Calculations on orthorhombic Ge₂Si [Cmcm, orthorhombic] with r2SCAN yield a heat of formation of 0.0 eV per atom.